Relaxed structures from a DFT study of As on Al's site near the interface of Al2O3 on cation-terminated In0.5Ga0.5As(001)

They can include metastable forms and reference structures, such as a clean host or a free molecule. Learned potentials proposed many of the starting structures, and made any amorphous part.

A periodic cell (Al57As49Ga28H2In28O98), relaxed in r2SCAN:
262
Lattice="11.849 0 0 0 11.7451 0 0.4268 0.5867 31.418" pbc="T T T"
In 6.515 5.608 0.008
In 0.466 0.092 0.066
Ga 9.096 3.131 0.095
O 7.898 10.573 0.133
Ga 2.66 3.301 0.244
In 11.428 6.585 0.245
In 6.15 0.037 0.468
Ga 2.919 9.137 0.856
Ga 8.995 9.253 0.852
As 4.39 4.727 1.522
As 7.66 1.801 1.657
As 10.266 4.702 1.658
As 7.542 7.451 1.738
As 1.691 1.653 1.828
As 1.548 7.442 1.823
As 10.563 10.762 1.891
As 4.432 10.605 2.004
In 0.066 3.215 3.12
In 5.941 3.261 3.081
Ga 9.039 0.359 3.226
Ga 3.119 6.075 3.192
Ga 8.898 6.068 3.241
In 6.021 8.952 3.285
In 0.105 9.101 3.32
Ga 3.026 0.338 3.394
As 1.707 4.63 4.638
As 7.655 10.537 4.625
As 4.481 1.791 4.72
As 10.329 1.836 4.714
As 7.54 4.625 4.696
As 4.354 7.587 4.734
As 10.313 7.566 4.676
As 1.706 10.541 4.795
In 6.063 0.247 6.137
In 0.119 6.129 6.121
Ga 8.984 9.076 6.133
In 11.914 0.313 6.166
Ga 3.063 3.218 6.161
Ga 8.947 3.23 6.187
In 6 6.138 6.176
Ga 3.055 9.083 6.232
As 7.618 1.732 7.648
As 1.696 1.76 7.632
As 4.408 4.676 7.648
As 10.349 4.69 7.62
As 1.677 7.603 7.647
As 7.608 7.635 7.619
As 4.447 10.562 7.642
As 10.331 10.55 7.616
Ga 3.067 0.289 9.089
Ga 8.99 0.269 9.104
In 6.022 3.216 9.111
In 11.94 3.222 9.108
Ga 3.054 6.148 9.101
Ga 8.996 6.173 9.072
In 6.023 9.091 9.124
In 11.923 9.089 9.098
As 7.636 4.719 10.549
As 1.678 10.572 10.544
As 10.358 1.735 10.579
As 4.422 1.753 10.574
As 1.675 4.719 10.572
As 4.431 7.59 10.574
As 10.353 7.603 10.581
As 7.63 10.556 10.583
In 6.067 0.325 12.042
Ga 3.051 3.251 12
Ga 9.008 3.259 12.006
Ga 3.025 9.069 11.971
Ga 8.98 9.062 12.032
In 11.959 0.278 12.073
In 6.064 6.166 12.077
In 11.956 6.168 12.098
As 4.416 10.526 13.37
As 1.677 1.845 13.486
As 7.649 1.852 13.49
As 4.431 4.681 13.492
As 10.335 10.512 13.495
As 10.374 4.664 13.557
As 7.669 7.613 13.58
As 1.693 7.674 13.554
Ga 3.099 0.306 14.753
Ga 9.018 0.333 14.876
Ga 3.084 6.157 14.943
In 6.009 9.159 14.914
In 5.995 3.234 15.019
In 11.96 3.248 15.113
Ga 9.03 6.096 15.068
In 11.838 9.031 15.062
As 1.646 10.73 16.21
As 4.512 1.524 16.342
As 7.477 10.825 16.285
As 4.54 7.572 16.406
As 10.396 1.61 16.494
As 7.664 4.58 16.549
As 1.794 4.751 16.493
As 10.4 7.477 16.667
Ga 2.938 9.074 17.406
Ga 8.788 9.17 17.451
Ga 3.113 2.979 17.657
In 6.451 6.46 17.875
In 0.476 0.531 18.006
Ga 8.91 2.858 17.998
O 1.567 8.022 18.149
In 6.1 0.458 18.275
In 0.491 6.231 18.29
O 7.387 8.232 18.319
O 1.658 2.175 18.591
O 7.87 1.551 18.922
O 4.391 3.401 18.97
H 9.688 3.732 19.018
O 2.848 10.051 19.083
O 8.789 10.216 19.083
O 3.493 6.095 19.538
O 4.348 0.758 19.598
Al 1.399 9.009 19.582
O 5.753 10.322 19.631
Al 7.242 9.363 19.686
O 0.795 4.68 19.753
Al 4.674 4.893 19.843
O 11.554 9.389 19.808
O 6.188 5.86 19.911
O 11.691 11.828 19.932
Al 1.192 3.007 20.076
Al 10.241 10.7 20.082
Al 4.065 10.839 20.132
O 11.821 7.004 20.448
Al 4.42 2.296 20.584
Al 8.039 1.55 20.742
O 11.503 2.569 20.829
O 6.31 2.27 20.9
Al 3.175 6.86 21.026
O 2.304 8.346 20.953
O 9.615 0.566 21.1
O 2.65 2.98 21.087
O 7.26 8.288 21.103
Al 0.512 5.567 21.236
Al 11.045 8.382 21.31
O 4.806 4.077 21.429
O 9.666 9.613 21.373
O 8.591 3.169 21.525
Al 6.275 6.819 21.473
Al 11.464 0.901 21.609
O 3.222 10.646 21.792
O 7.385 11.971 21.896
Al 10.329 3.342 21.971
Al 6.746 3.75 21.973
O 2.174 5.699 21.993
O 4.603 6.983 22.047
O 4.339 1.225 22.166
O 11.007 4.965 22.205
O 1.288 0.971 22.36
Al 3.099 4.117 22.443
Al 8.548 8.672 22.406
O 6.953 5.532 22.548
O 9.901 7.44 22.452
O 0.362 9.083 22.504
Al 2.181 9.275 22.472
Al 6.016 1.099 22.601
Al 9.028 11.576 22.779
Al 2.901 12.136 22.795
O 10.906 11.5 23.016
O 11.055 2.36 23.265
O 6.521 2.684 23.357
Al 10.287 6.054 23.467
O 1.64 3.763 23.608
O 7.482 7.936 23.617
O 8.631 10.058 23.643
O 4.171 4.77 23.739
O 2.874 8.121 23.654
Al 1.065 2.073 23.791
Al 11.813 10.249 23.797
O 8.865 1.223 23.937
Al 3.808 6.583 23.873
O 1.791 10.361 24.063
O 9.081 5.02 24.22
O 6.203 0.457 24.376
O 2.813 1.27 24.354
As 7.283 6.193 24.355
O 11.773 6.38 24.41
Al 7.346 1.789 24.607
Al 1.188 5.118 24.726
O 5.246 6.939 24.799
Al 10.348 1.658 24.898
Al 8.161 9.026 25.026
Al 2.387 9.02 25.104
O 12.125 1.42 25.23
Al 5.038 4.435 25.229
O 6.775 4.483 25.217
O 11.031 9.546 25.209
O 2.619 5.964 25.271
O 9.436 7.551 25.437
O 6.366 9.571 25.417
Al 8.585 4.052 25.703
Al 11.413 7.766 25.658
O 10.271 3.292 25.82
Al 3.666 1.373 25.897
Al 6.094 11.246 25.863
O 4.605 2.897 25.996
Al 5.362 8.244 25.992
O 7.878 2.439 26.105
O 1.236 8.309 26.206
O 1.046 4.29 26.3
O 3.692 8.841 26.252
O 9.775 12.202 26.263
O 4.577 11.754 26.557
O 8.608 9.677 26.665
Al 10.304 10.474 26.684
Al 0.738 1.003 26.846
O 4.556 5.267 26.856
Al 2.631 5.087 27.018
Al 9.335 6.643 26.969
O 11.105 6.574 27.003
O 2.389 1.433 27.145
Al 11.454 3.62 27.097
O 6.569 7.456 27.088
O 12.11 11.128 27.064
O 8.709 5.018 27.214
O 6.955 12.019 27.238
Al 8.487 1.224 27.374
Al 2.569 8.081 27.584
Al 4.86 3.604 27.753
O 11.575 2.032 27.886
O 1.897 6.432 27.972
Al 7.625 8.817 28.002
Al 5.607 6.273 28.091
O 3.106 3.779 28.209
O 10.805 9.432 28.209
O 4.165 7.508 28.338
Al 12.074 6.191 28.403
O 8.857 7.445 28.405
O 6.021 9.665 28.402
Al 5.415 12.052 28.377
O 4.915 2.045 28.511
O 8.853 2.635 28.549
O 6.281 4.562 28.462
Al 12.193 10.39 28.636
Al 8.036 4.188 28.703
O 11.751 4.475 28.674
O 1.932 9.482 28.707
Al 3.081 1.91 28.773
O 9.242 12.014 28.826
Al 10.545 1.409 29.236
O 3.704 11.853 29.154
Al 9.971 8.436 29.437
Al 5.173 8.508 29.399
O 8.406 9.46 29.507
O 6.152 7.055 29.729
O 11.397 7.142 29.656
O 11.743 11.754 29.729
Al 3.008 10.427 29.767
Al 8.083 11.122 29.796
O 1.726 2.115 29.933
O 6.515 11.963 29.85
Al 0.643 3.525 30.02
O 8.332 4.732 30.418
O 10.898 2.67 30.576
O 4.16 9.315 30.566
H 4.132 3.259 30.688
O 1.489 4.643 31.068
O 10.454 8.793 31.155
O 2.137 10.748 31.258

A periodic cell (Al57As49Ga28H2In28O98), relaxed in r2SCAN:
262
Lattice="11.849 0 0 0 11.7451 0 0.4268 0.5867 31.418" pbc="T T T"
In 6.52 5.554 0.014
In 0.44 0.041 0.074
Ga 9.135 3.1 0.139
O 7.865 10.508 0.066
Ga 2.685 3.199 0.292
In 11.408 6.626 0.314
In 6.167 0.023 0.423
Ga 2.951 9.13 0.813
Ga 8.984 9.245 0.835
As 4.397 4.678 1.528
As 7.667 1.769 1.66
As 10.292 4.687 1.686
As 7.554 7.42 1.725
As 1.583 7.449 1.817
As 1.671 1.59 1.867
As 10.547 10.736 1.901
As 4.457 10.594 1.976
In 0.087 3.195 3.143
In 5.952 3.229 3.093
Ga 9.04 0.343 3.243
Ga 8.902 6.044 3.249
Ga 3.134 6.059 3.187
In 6.032 8.936 3.267
In 0.119 9.088 3.323
Ga 3.037 0.298 3.401
As 1.723 4.623 4.642
As 7.657 10.517 4.628
As 4.485 1.765 4.723
As 10.331 1.824 4.723
As 7.542 4.607 4.701
As 4.365 7.577 4.724
As 10.32 7.552 4.672
As 1.713 10.52 4.807
In 6.069 0.231 6.144
In 0.126 6.118 6.122
Ga 8.992 9.065 6.133
In 11.922 0.303 6.169
Ga 3.075 3.205 6.162
Ga 8.95 3.218 6.195
In 6.005 6.129 6.174
Ga 3.062 9.062 6.236
As 1.7 1.756 7.631
As 4.413 4.67 7.647
As 10.352 4.684 7.62
As 1.68 7.593 7.649
As 7.612 7.629 7.616
As 10.335 10.543 7.615
As 4.448 10.551 7.642
As 7.618 1.724 7.651
Ga 3.07 0.286 9.088
Ga 8.995 0.266 9.104
In 6.027 3.215 9.112
In 11.945 3.219 9.108
Ga 3.058 6.141 9.101
Ga 8.999 6.171 9.07
In 6.028 9.086 9.122
In 11.929 9.087 9.098
As 7.635 4.724 10.547
As 1.678 10.576 10.542
As 10.359 1.736 10.576
As 4.422 1.756 10.57
As 1.675 4.72 10.57
As 4.43 7.592 10.57
As 10.353 7.606 10.576
As 7.629 10.558 10.578
In 6.068 0.332 12.037
Ga 3.05 3.255 11.997
Ga 9.011 3.266 12.002
Ga 3.027 9.075 11.968
Ga 8.981 9.069 12.027
In 11.96 0.285 12.073
In 6.061 6.173 12.076
In 11.957 6.175 12.094
As 4.413 10.54 13.365
As 1.675 1.856 13.484
As 7.648 1.863 13.483
As 4.423 4.692 13.486
As 10.377 4.672 13.549
As 1.689 7.687 13.547
As 10.329 10.524 13.488
As 7.663 7.63 13.572
Ga 3.095 0.317 14.752
Ga 9.021 0.352 14.874
Ga 3.073 6.168 14.939
In 6.013 9.188 14.91
In 5.987 3.244 15.007
Ga 9.024 6.108 15.047
In 11.971 3.271 15.115
In 11.838 9.052 15.054
As 1.631 10.754 16.214
As 4.5 1.545 16.336
As 7.478 10.856 16.287
As 4.531 7.6 16.382
As 10.404 1.629 16.487
As 7.66 4.6 16.523
As 1.774 4.794 16.505
As 10.381 7.505 16.646
Ga 2.922 9.087 17.395
Ga 8.794 9.209 17.456
Ga 3.096 3.01 17.642
In 6.456 6.502 17.825
In 0.469 0.56 18.03
Ga 8.918 2.892 17.977
O 1.547 8.044 18.149
In 6.098 0.497 18.275
In 0.414 6.275 18.296
O 7.378 8.275 18.303
O 1.643 2.216 18.588
O 7.889 1.574 18.901
O 4.394 3.417 18.94
H 9.693 3.775 18.989
O 2.842 10.086 19.063
O 8.805 10.239 19.102
O 3.578 6.141 19.439
O 4.342 0.787 19.582
Al 1.37 9.066 19.557
O 5.761 10.348 19.637
O 0.722 4.726 19.74
Al 7.258 9.395 19.686
Al 4.718 4.911 19.79
O 11.523 9.41 19.802
O 6.253 5.848 19.852
O 11.709 11.85 19.966
Al 1.173 3.067 20.067
Al 10.249 10.722 20.114
Al 4.069 10.866 20.113
O 11.727 7.021 20.427
Al 4.397 2.338 20.564
Al 8.054 1.589 20.716
O 11.493 2.618 20.831
O 6.307 2.309 20.857
Al 3.167 6.903 20.899
O 2.281 8.381 20.912
O 9.634 0.59 21.116
O 2.642 3.049 21.064
O 7.353 8.294 21.072
Al 0.436 5.607 21.248
Al 11.007 8.386 21.327
O 4.807 4.126 21.393
Al 6.392 6.828 21.38
O 9.675 9.655 21.436
O 8.605 3.19 21.489
Al 11.471 0.962 21.635
O 2.148 5.758 21.838
O 3.232 10.675 21.772
Al 6.759 3.781 21.914
O 4.693 7.178 21.857
O 7.383 12.026 21.863
Al 10.327 3.396 21.999
O 4.341 1.266 22.136
O 1.307 0.989 22.342
O 10.967 5.016 22.281
Al 3.09 4.256 22.388
Al 2.165 9.322 22.427
O 6.98 5.53 22.475
O 9.909 7.46 22.535
Al 8.549 8.685 22.476
O 0.359 9.106 22.47
Al 6.021 1.169 22.56
Al 9.005 11.629 22.761
Al 2.922 12.166 22.778
O 10.883 11.55 23.115
O 11.104 2.358 23.244
O 6.544 2.745 23.311
O 1.733 3.768 23.629
O 4.097 5.144 23.579
Al 4.153 6.927 23.567
O 7.375 8.05 23.641
O 2.925 8.195 23.608
Al 10.273 6.106 23.68
O 8.554 10.168 23.651
Al 1.125 2.081 23.784
Al 11.794 10.229 23.787
O 8.869 1.29 23.914
O 1.766 10.391 24.02
O 9.003 4.796 24.202
O 6.214 0.527 24.34
O 2.84 1.306 24.335
As 7.291 5.947 24.394
O 11.98 6.256 24.415
Al 7.353 1.873 24.564
Al 10.428 1.52 24.81
Al 1.341 5.015 24.86
Al 7.775 9.223 24.911
O 5.042 7.036 25.043
O 6.39 4.671 25.14
Al 2.408 9.098 25.066
O 12.189 1.34 25.196
O 11.085 9.413 25.18
Al 4.577 4.987 25.335
O 9.755 7.088 25.251
O 6.151 9.664 25.504
O 2.805 5.632 25.591
Al 11.557 7.621 25.617
O 10.42 3.146 25.834
Al 8.866 3.922 25.755
Al 5.995 11.37 25.829
Al 3.624 1.58 25.893
O 4.398 3.183 26.004
O 7.87 2.504 26.086
O 1.338 8.2 26.129
O 9.769 12.096 26.191
Al 5.207 8.323 26.33
O 3.603 9.155 26.287
O 1.047 4.228 26.441
O 8.628 9.463 26.492
Al 10.316 10.346 26.59
O 4.565 11.979 26.558
Al 0.758 0.954 26.834
Al 9.499 6.569 26.928
O 12.118 11.074 27.031
O 11.254 6.592 27.093
O 6.673 7.416 27.071
O 2.369 1.494 27.168
Al 11.492 3.537 27.199
O 8.874 4.941 27.2
O 4.566 5.361 27.193
O 6.964 12.033 27.187
Al 8.524 1.169 27.318
Al 2.617 5.044 27.29
Al 2.553 8.149 27.55
Al 4.898 3.654 27.757
O 11.591 1.937 27.921
Al 7.71 8.719 27.923
Al 5.813 6.226 28.114
O 4.293 7.732 28.067
O 1.959 6.49 28.154
O 10.792 9.384 28.167
O 8.936 7.363 28.347
O 6.139 9.622 28.343
Al 5.421 12.141 28.341
O 3.126 3.757 28.406
O 6.451 4.513 28.438
O 4.951 2.098 28.51
O 8.973 2.576 28.504
Al 12.13 6.161 28.522
Al 12.15 10.375 28.624
Al 8.163 4.13 28.705
O 1.894 9.492 28.709
Al 3.093 1.919 28.805
O 11.777 4.432 28.764
O 9.213 11.951 28.781
O 3.73 11.866 29.129
Al 10.509 1.354 29.241
Al 5.221 8.536 29.346
Al 10 8.38 29.426
O 8.437 9.377 29.451
O 6.077 7.012 29.745
O 11.373 7.093 29.735
Al 3.007 10.442 29.726
Al 8.045 11.035 29.725
O 11.692 11.695 29.747
O 6.506 11.937 29.804
O 1.724 2.038 29.977
Al 0.657 3.455 30.095
O 8.403 4.687 30.42
O 4.169 9.31 30.496
O 10.898 2.602 30.612
H 4.173 3.095 30.794
O 1.522 4.558 31.133
O 10.469 8.815 31.142
O 2.167 10.748 31.237

A periodic cell (Al57As49Ga28H2In28O98, charge +2), relaxed in r2SCAN:
262
Lattice="11.849 0 0 0 11.7451 0 0.4268 0.5867 31.418" pbc="T T T"
In 6.525 5.678 0.049
In 0.528 0.092 0.139
Ga 9.084 3.146 0.097
O 7.934 10.64 0.173
Ga 2.699 3.345 0.267
In 11.435 6.619 0.305
In 6.146 0.062 0.488
Ga 2.942 9.145 0.881
Ga 9.009 9.297 0.903
As 4.407 4.763 1.528
As 7.665 1.824 1.66
As 10.266 4.708 1.658
As 1.729 1.696 1.845
As 1.568 7.461 1.846
As 7.558 7.492 1.766
As 10.591 10.791 1.921
As 4.442 10.622 2.019
In 0.067 3.229 3.136
In 5.95 3.283 3.092
Ga 9.048 0.387 3.24
Ga 3.124 6.087 3.217
Ga 8.906 6.078 3.257
In 6.025 8.974 3.318
Ga 3.041 0.355 3.416
In 0.122 9.114 3.35
As 1.714 4.635 4.646
As 7.672 10.552 4.632
As 4.497 1.806 4.727
As 10.338 1.849 4.727
As 7.548 4.637 4.703
As 4.361 7.594 4.747
As 10.325 7.571 4.683
As 1.721 10.556 4.809
In 6.07 0.251 6.145
In 0.123 6.128 6.131
Ga 8.988 9.077 6.139
In 11.916 0.315 6.176
Ga 3.067 3.217 6.169
Ga 8.949 3.236 6.196
In 6.003 6.139 6.187
Ga 3.059 9.085 6.245
As 1.7 1.757 7.636
As 4.41 4.672 7.65
As 10.351 4.688 7.626
As 7.613 7.632 7.622
As 10.335 10.546 7.617
As 4.453 10.561 7.645
As 7.622 1.732 7.652
As 1.679 7.6 7.651
Ga 3.062 0.277 9.088
Ga 8.987 0.258 9.1
In 6.016 3.205 9.108
In 11.935 3.209 9.107
Ga 3.051 6.135 9.097
Ga 8.992 6.162 9.073
In 6.019 9.079 9.12
In 11.917 9.077 9.095
As 7.632 4.699 10.548
As 1.672 10.555 10.541
As 4.416 1.739 10.57
As 10.354 1.717 10.576
As 1.672 4.702 10.566
As 4.426 7.574 10.569
As 10.347 7.59 10.579
As 7.627 10.539 10.576
In 6.058 0.303 12.022
Ga 3.037 3.226 11.987
Ga 8.998 3.229 11.998
Ga 3.012 9.042 11.956
Ga 8.968 9.041 12.022
In 11.943 0.251 12.064
In 6.053 6.143 12.062
In 11.946 6.145 12.081
As 4.404 10.501 13.349
As 1.663 1.814 13.477
As 7.64 1.812 13.487
As 10.367 4.638 13.541
As 4.42 4.655 13.477
As 1.678 7.647 13.547
As 10.316 10.487 13.494
As 7.659 7.585 13.573
Ga 3.076 12.007 14.726
Ga 8.996 0.293 14.88
Ga 3.063 6.118 14.914
In 5.987 9.129 14.88
In 5.978 3.197 14.985
Ga 9.018 6.057 15.041
In 11.811 8.994 15.042
In 11.939 3.21 15.087
As 1.617 10.692 16.197
As 4.495 1.481 16.308
As 7.463 10.755 16.298
As 4.507 7.551 16.377
As 10.372 1.584 16.492
As 7.657 4.529 16.522
As 1.778 4.707 16.474
As 10.374 7.439 16.662
Ga 2.9 9.036 17.385
Ga 8.761 9.109 17.485
Ga 3.083 2.92 17.607
In 6.444 6.443 17.764
In 0.446 0.499 17.98
Ga 8.888 2.826 17.99
In 6.079 0.414 18.22
In 0.453 6.182 18.24
O 1.535 7.976 18.156
O 7.398 8.152 18.417
O 1.637 2.136 18.582
O 7.845 1.507 18.922
O 4.363 3.319 18.945
H 9.642 3.69 19.043
O 2.817 10.015 19.074
O 8.761 10.175 19.125
O 3.442 6.021 19.5
O 4.335 0.693 19.587
Al 1.366 8.993 19.558
Al 7.226 9.331 19.731
O 5.721 10.236 19.684
O 0.737 4.655 19.764
Al 4.637 4.828 19.763
O 6.147 5.811 19.821
O 11.522 9.356 19.837
O 11.678 11.787 19.935
Al 1.171 2.984 20.046
Al 10.221 10.668 20.086
Al 4.043 10.783 20.118
Al 4.38 2.226 20.545
O 11.766 6.973 20.505
Al 8.025 1.47 20.725
O 11.497 2.53 20.832
O 6.28 2.162 20.906
O 2.259 8.318 20.938
Al 3.097 6.816 20.956
O 9.604 0.534 21.111
O 2.634 2.959 21.065
Al 0.449 5.526 21.247
O 7.214 8.252 21.217
Al 6.175 6.795 21.293
Al 11.042 8.374 21.332
O 4.828 4.039 21.371
O 9.637 9.605 21.421
O 8.544 3.137 21.515
Al 11.462 0.851 21.593
O 3.201 10.626 21.785
Al 10.301 3.286 21.93
Al 6.685 3.65 21.879
O 7.378 11.919 21.925
O 2.142 5.675 21.988
O 4.555 6.953 21.967
O 4.31 1.212 22.174
O 10.932 4.928 22.257
O 1.269 0.948 22.38
Al 3.08 4.088 22.404
Al 8.543 8.617 22.438
Al 2.173 9.26 22.446
O 6.883 5.533 22.453
O 9.877 7.427 22.477
O 0.355 9.052 22.548
Al 5.995 1.074 22.589
Al 9.021 11.497 22.778
Al 2.885 12.104 22.814
O 10.893 11.463 23.028
O 11.019 2.364 23.271
O 6.518 2.719 23.364
Al 10.282 6.074 23.485
O 1.643 3.758 23.6
O 2.927 8.129 23.618
O 4.201 4.77 23.66
O 8.562 9.942 23.664
Al 1.059 2.073 23.785
Al 3.813 6.577 23.757
Al 11.833 10.246 23.823
O 8.867 1.154 23.942
O 7.613 7.688 23.854
As 7.121 6.079 24.1
O 1.816 10.355 24.061
O 8.823 5.292 24.265
O 6.191 0.464 24.366
O 2.811 1.273 24.365
O 11.742 6.364 24.454
Al 7.362 1.772 24.567
O 5.406 6.892 24.615
Al 1.209 5.126 24.71
Al 10.34 1.678 24.89
Al 2.433 9.005 25.077
O 12.115 1.468 25.237
Al 4.905 4.503 25.235
O 6.71 4.826 25.202
O 2.675 5.962 25.195
Al 8.263 9.022 25.164
O 11.029 9.579 25.245
O 6.434 9.567 25.393
O 9.468 7.6 25.557
Al 11.431 7.8 25.721
O 10.294 3.426 25.774
Al 8.634 4.128 25.781
Al 3.694 1.389 25.897
Al 5.451 8.227 25.936
Al 6.119 11.251 25.861
O 7.84 2.576 25.999
O 4.641 2.944 25.978
O 1.279 8.329 26.193
O 3.769 8.741 26.178
O 9.771 0.539 26.284
O 1.081 4.324 26.294
O 4.596 11.756 26.547
O 8.64 9.76 26.739
Al 10.336 10.55 26.734
Al 0.768 1.049 26.841
O 4.533 5.335 26.831
Al 2.627 5.107 27.043
O 6.619 7.431 27.022
O 2.419 1.47 27.143
Al 11.487 3.671 27.108
O 11.146 6.596 27.061
Al 9.384 6.704 27.083
O 12.125 11.177 27.07
O 8.667 5.119 27.238
O 6.977 12.092 27.198
Al 8.484 1.318 27.398
Al 2.631 8.099 27.586
Al 4.86 3.649 27.766
O 11.571 2.066 27.861
O 1.929 6.469 27.965
Al 5.619 6.339 28.109
Al 7.669 8.882 28.076
O 3.12 3.812 28.206
O 10.858 9.459 28.219
O 4.204 7.544 28.362
O 6.054 9.675 28.371
Al 5.454 12.102 28.385
O 4.933 2.082 28.483
O 8.674 2.74 28.461
O 6.236 4.64 28.458
Al 12.121 6.228 28.469
O 8.876 7.512 28.491
Al 0.423 10.39 28.623
Al 7.973 4.277 28.746
O 11.795 4.506 28.684
O 2.018 9.516 28.669
Al 3.099 1.934 28.791
O 9.302 12.134 28.857
O 3.744 11.892 29.159
Al 10.724 1.344 29.284
Al 5.214 8.554 29.419
Al 10.02 8.508 29.496
O 8.471 9.569 29.527
O 6.227 7.124 29.711
O 11.448 7.207 29.693
O 11.849 11.73 29.739
Al 3.06 10.462 29.783
Al 8.158 11.226 29.845
O 6.56 12.002 29.838
O 1.718 2.126 29.912
Al 0.662 3.55 30.055
O 8.32 4.789 30.436
O 10.908 2.683 30.546
O 4.211 9.357 30.578
H 4.123 3.266 30.674
O 1.525 4.675 31.066
O 10.478 8.841 31.201
O 2.168 10.749 31.258
